[rVV10] orthorhombic VMoS3Se [Pmm2], neutral Se antisite on the S site (Se_S) (site 3 of 3), 24-atom cell: density of states within about 0.4 eV of the Fermi level = 0.582 states/eV per atom
[HISS] orthorhombic PtCo6Nb5 [Immm]: density of states within about 0.4 eV of the Fermi level = 0.688 states/eV per atom
[r2SCAN+rVV10] hexagonal PdNiSi [P-62m]: density of states within about 0.4 eV of the Fermi level = 0.317 states/eV per atom
[r2SCAN meta-GGA] trigonal VMo3S6Se2 [P3m1], neutral interstitial O atom (O_i), 36-atom cell (remark: doubtful: the cells may differ in a second way, such as a distortion that only some of them made, so their differences needn't come from the stated change): density of states within about 0.4 eV of the Fermi level = 0.130 states/eV per atom, spin polarisation near the Fermi level = -41.58 %, net spin moment of the cell = 2.797 μB, largest spin moment on one atom = 0.862 μB
[r2SCAN meta-GGA] tetragonal Ag2Au [I4/mmm], neutral missing Au atom (v_Au), 27-atom cell: density of states within about 0.4 eV of the Fermi level = 0.253 states/eV per atom
[DFT (PBEsol)] rhombohedral Al2Ti5N3 [R-3m]: density of states within about 0.4 eV of the Fermi level = 0.452 states/eV per atom
[TM] cubic ZnSc2Mg [Fm-3m], Ga substitutional on Zn (Ga_Zn), 1 in 8: density of states within about 0.4 eV of the Fermi level = 0.872 states/eV per atom
[HSE12s] cubic NbBaO3 (remark: doubtful: the k-mesh, or the interpolation on it, may be too coarse): density of states within about 0.4 eV of the Fermi level = 0.263 states/eV per atom
[r2SCAN meta-GGA] monoclinic CoHf3Si3 [C2/m], Ge substitutional on Si (Ge_Si) (next to 3 Co, 5 Hf and 1 Si), 1 in 18: density of states within about 0.4 eV of the Fermi level = 0.475 states/eV per atom
[HSE06 hybrid DFT] orthorhombic PtIr5Mo2 [Amm2], Nb substitutional on Mo (Nb_Mo) (site 2 of 2), 1 in 8: density of states within about 0.4 eV of the Fermi level = 0.532 states/eV per atom
[r2SCAN meta-GGA] triclinic La4MgN [P-1], C substitutional on N (C_N), 1 in 6: density of states within about 0.4 eV of the Fermi level = 0.999 states/eV per atom
[HISS] Al3GaN3Sb, neutral missing Al atom (v_Al) (site 3 of 3) in a sheet, 32-atom cell: density of states within about 0.4 eV of the Fermi level = 0.170 states/eV per atom
[r2SCAN meta-GGA] MgIrO4 [Pnc2]: density of states within about 0.4 eV of the Fermi level = 0.659 states/eV per atom
[r2SCAN meta-GGA] tetragonal Mo2YSi2C [P4/mmm]: density of states within about 0.4 eV of the Fermi level = 0.493 states/eV per atom
[AM05] orthorhombic CoLa3 [Pnma]: density of states within about 0.4 eV of the Fermi level = 1.164 states/eV per atom
[DFT (PBEsol)] hexagonal Ni2Fe [P-62m], Au substitutional on Fe (Au_Fe) (site 1 of 2), 1 in 9: density of states within about 0.4 eV of the Fermi level = 0.973 states/eV per atom, spin polarisation near the Fermi level = -46.12 %, net spin moment of the cell = 32.65 μB, largest spin moment on one atom = 2.713 μB